crystal, symmetry, system, method, remark, result
"cleavage of the Zn–O bond of the Zn(OH)(H2O)2–OIn(OH)2(H2O) cluster by H3PO4 in aqueous solution (model of In, Ga, Zn or Sn oxide, e.g. IGZO or ITO)", -, "3 further explicit waters, etchant at 1 mol/L, an alternative to the lowest path found, a path on which the metal first binds the new group", LC-ωPBE-D3(BJ)/SMD//B3LYP-D4, "this method missed its lab check; the metal has fewer neighbors than in many solids, so may react far more easily than its film; the metal may hold too few waters; ωB97M-V's barriers on metals are below measured ones; forms with a further bridge, which can be much lower, were left out", "free energy of activation ΔG_act (25 °C, max. rise from reactants or any prior minimum) 38.2 kJ mol⁻¹"
bare Mo(110) surface, -, "reaction MoCl5 → MoCl4* + Cl* at a full inhibitor layer of butanethiol (bound by BuSH → C4H9S* + ½ H2; 5.9 per nm²), 1.54 nm² cell", optB88-vdW//r2SCAN+rVV10, "not checked against measurements; the inhibitors move aside, over an unknown barrier; the top may be a constrained point on the way into the layer", saddle-point energy relative to the isolated reactants 0.48 eV
"initially bare CoSi2(111), ending in a Si-Co-Si trilayer, after adsorbing 0.9 H per nm²", -, "reaction H(g) → H(surface), 1.10 nm² cell", RPBE//r2SCAN+rVV10, not checked against measurements, mean energy of reaction for building up this coverage from zero -2.68 eV
complex formation equilibrium [Ga(H2O)6]³⁺ + C3H2O4²⁻ ⇄ [Ga(C3H2O4)(H2O)4]⁺ + 2 H2O in aqueous medium, -, "ligand, in any protonation state: malonate", ωB97M-V/SMD//B3LYP-D4 with 12 explicit outer waters, this method missed its lab check; the method's mean absolute error on like measurements is 1.8 log units, log₁₀ K_bind (25 °C) 10.8; ΔrG° at 25 °C -61.6 kJ mol⁻¹
reaction Ru(CH2CHCHCH2)(CO)3(g) + H2(g) → Ru(s) + 2 C2H4(g) + 3 CO(g), -, -, ωB97M(2) with measured sublimation enthalpies, the same calculation in ωB97M-V missed its lab check, ΔH(298 K) of reaction 2.15 eV
Si(100) (2×1) reconstructed surface with every dimer atom capped by one H, -, "reaction Si-H* + SiHCl3 → Si-SiHCl2* + HCl, 1.18 nm² cell", optB88-vdW//r2SCAN+rVV10, r2SCAN+rVV10 missed its lab check on barriers, surface reaction barrier starting from the adsorbed state 1.85 eV; saddle-point energy relative to the isolated reactants 1.43 eV
gaseous tert-butanol (tBuOH), -, "O atom (bonded to H and C), isolated molecule", HSE06 ΔSCF on r2SCAN+rVV10 geometries, -, O 1s photoelectron peak position on a vacuum-referenced binding-energy scale calibrated with one experimental line 538.27 eV; ΔEB(O 1s) relative to O bound to 2 H in H2O(g) -1.63 eV
CoCl2(10-14), -, "reaction Co* + 2 Cl* + NH3(g) → Co vacancy + CoCl2(NH3)(g) at a top Co atom (originally bonded to 5 Cl), 1.49 nm² cell", rev-vdW-DF2//r2SCAN+rVV10, not checked against measurements, overall reaction energy per atom removed 0.99 eV
a free-standing (100) film of 6 cation layers cut from antipolar orthorhombic (Pbca) HfO2, -, "indexed on a 10.0 × 5.2 × 5.0 Å cell, with 1 HF taken up on each face per 26 Å² cell", one-shot HSE06 on r2SCAN+rVV10 orbitals and geometries, not checked against measurements, "surface energy per unit area (mean of both faces, relative to the crystal and free HF at 0 K) 0.55 J m⁻²; excess energy over the bulk monoclinic (P21/c) polymorph and free HF molecules at 0 K 208.0 meV per cation; E_rel of the parent crystal (reference: bulk monoclinic P21/c) 56.9 meV per cation; reaction energy per HF taken up by the bare film (negative if exothermic) -2.307 eV"
non-crystalline In–Ga–Zn oxide with [In]:[Ga]:[Zn] = 3:1:1, -, "Ga atom (neighbours O at 1.80, 1.85 and 1.85 Å; nearest metal In at 3.02 Å; 1.98 Å from the defect) at an O vacancy (charge +1; the missing O was bonded to 3 In and 1 Ga; nearest metals In at 1.9 Å, Ga at 2.0 Å, In at 2.7 Å, In at 2.7 Å and In at 3.6 Å)", LAK on r2SCAN geometries, not checked against measurements; a learned potential made the glass; the isotropic part lacks core polarization; this form is never the stable one in HSE06, isotropic ⁶⁹Ga hyperfine interaction A_iso 447 MHz; smallest-magnitude principal value of the ⁶⁹Ga hyperfine tensor 405 MHz; principal ⁶⁹Ga HFCC (middle in magnitude) 411 MHz; ⁶⁹Ga hyperfine coupling Azz (largest-magnitude principal value) 526 MHz
isolated neutral Sn–Cs diatomic system, -, "lowest electronic state found, relative to the separate atoms", scalar-relativistic LDA, not checked against measurements, pair interaction energy at an interatomic distance of 0.35 Å 9834.4 eV; pair interaction energy at an interatomic distance of 0.4 Å 6888.2 eV; pair interaction energy at an interatomic distance of 0.45 Å 4954.1 eV; pair interaction energy at an interatomic distance of 0.5 Å 3654.3 eV; pair interaction energy at an interatomic distance of 0.6 Å 2040.0 eV; pair interaction energy at an interatomic distance of 0.7 Å 1208.2 eV
gas-phase dissociative electron attachment e⁻ + P(vinyl) → P + C2H3⁻, -, -, B2GP-PLYP-D3(BJ)//ωB97X-D3(BJ), not checked against measurements, thermodynamic threshold energy at 0 K 2.95 eV
"restructured amorphous SiO2 bearing OH groups, of which 2.8 per nm² have been replaced with fluorine", -, 1.45 nm² cell, HSE06//r2SCAN+rVV10, one patch of a glass that a learned potential made, "ΔV_vac relative to the unmodified surface, referenced to the bulk-like potential in the slab interior 0.66 eV"
single Bi atom on freestanding monolayer 1H-MoS2 with a top-and-bottom S pair both substituted by O, -, -, rev-vdW-DF2 on r2SCAN+rVV10 geometries, not checked against measurements; assumes that the spin changes freely, activation energy for penetration of the sheet from the site where it lands 6.96 eV
"Ge(111), with one Cl on each top Ge atom", -, "etch step (*Ge)GeCl3 + HCl(g) → *GeH + GeCl4(g) (HCl breaking the last Ge-Ge back bond; once the site has reacted with 2 HCl), 1.25 nm² cell", HSE06-D3(BJ)//r2SCAN+rVV10, not checked against measurements; includes the strain of a crowded layer, E_ads of the reactant prior to reaction (more negative = stronger binding) -0.18 eV
an isolated pair of neutral W and Os atoms, -, "lowest electronic state found, relative to the separate atoms", scalar-relativistic LDA, not checked against measurements, pair interaction energy at an interatomic distance of 1 Å 271.2 eV
a Si dangling bond (backed by three O) near the interface of SiO2 on Si(001) (model 4), -, 3.3 Å into the amorphous SiO2 from interface 1, HISS, one site in one model; one charge is only metastable; the same calculation in HSE06 missed its lab check, defect level (0/-1) above EV of silicon 2.53 eV
Ti(N(CH3)2)2(HCl)(NH)Cl adsorbed on N/Ti-terminated TiN(100), -, -, rev-vdW-DF2, -, "d_min(Ti–N), adsorbate Ti to surface N 1.97 Å; shortest titanium-titanium bond from adsorbate to surface 2.84 Å; d_min(N–Ti), adsorbate N to surface Ti 2.00 Å; d_min(Cl–Ti), adsorbate Cl to surface Ti 2.60 Å; longest titanium-nitrogen bond length in the adsorbate 2.20 Å; length of the C–N bond in the adsorbed state 1.47 Å"
wurtzite GaN, P63mc, "Tc on Ga's site, net spin 2 μB at charge +2 and 1 μB at charge +1", HSE06 + one-dimensional multiphonon theory, "such values missed their lab check badly, and real capture can be far faster", "direct multiphonon hole capture cross-section at room temperature, charge state +1 7.3e-23 cm²; direct multiphonon hole capture cross-section at 150 K, charge state +1 5e-24 cm²; direct multiphonon hole capture cross-section at 450 K, charge state +1 5.2e-22 cm²; Cp (300 K, direct multiphonon capture, defect charge q = +1 before capture) 7.4e-16 cm³/s; thermal activation energy of σp near 300 K, hole capture by the defect in charge state +1 0.12 eV"
"otherwise clean Si0.5Ge0.5(001)-2×1, strained to the lattice of Si (−2.0%)", -, "reaction Ge2H5* → GeH2* + GeH3* (decomposition of an adsorbed fragment; the group's GeH3 moves to a surface Si atom that is two bonds from its site, and its Ge atom bonds to a surface Si atom that is bonded to its site) at the two atoms of one dimer (Si-Ge2H5 and Si-H), 2.36 nm² cell", r2SCAN+rVV10, one random arrangement of the alloy; the saddle covers only part of the step, "TS bond distance Ge-Si, shorter of the two bonds formed in the reaction 2.58 Å; TS bond distance Ge-Si, longer of the two bonds formed in the reaction 2.64 Å; transition-state interatomic distance of the Ge–Ge bond broken in the reaction 3.75 Å; minimum possible magnitude of the imaginary frequency at the saddle point 134 1/cm"
Al5W, P6322, "randomly placed Al atoms on W sites, 6.2 per 100 lattice sites, or 38% of the W sites, atoms at rest, averaged over directions", r2SCAN + Kubo-Greenwood on PBEsol geometries, not checked against measurements, residual electrical resistivity 93.8 uOhm cm; ρ_res/c (c = defect concentration) 15 μΩ cm per % of sites
OH-terminated amorphous Al2O3 (7.2 OH nm⁻²), -, "reaction O-H* + MoCl5 → O-MoCl4* + HCl at a full inhibitor layer of bis(dimethylamino)dimethylsilane (bound by SiMe2(NMe2)2 + H* → SiC4H12N* + C2H7N; 1.8 per nm²), less one molecule per cell,, 1.11 nm² cell", r2SCAN+rVV10, one patch of a glass that a learned potential made; the slab has a lower form, transition-state H–Cl distance (reacting atoms) 1.51 Å; transition-state Mo–O distance (reacting atoms) 1.88 Å; transition-state O–H distance (reacting atoms) 1.25 Å; transition-state Mo–Cl distance (reacting atoms) 2.92 Å
W_3/ZrN(100) (clean surface), -, "lowest form found, unreacted with the surface", DFT (PBEsol), the same calculation in r2SCAN+rVV10 missed its lab check, Eb = [n E_adatom/slab − E_cluster/slab − (n − 1) E_slab]/n 1.43 eV; energy cost of splitting off one atom as an isolated adatom 2.01 eV; E/atom above the bulk metal 2.92 eV; Eb = (E_slab + n E_atom − E_cluster/slab)/n 6.22 eV
a-Ga2O3, -, "reaction Ga-O + H2O → Ga-OH + H-O of one molecule with one Ga-O bond, at one 1.82 Å bond picked as typical, with the attacked Ga bonded to 4 O, and the leaving O to 3 Ga at angles of 119° and 133° to the bond", r2SCAN on r2SCAN+rVV10 geometries, not checked against measurements; a learned potential made the glass; other bonds change too; the search is unsure in glasses with a metal, initial-state energy (molecule next to the bond) referenced to the free gas and the bare glass -0.59 eV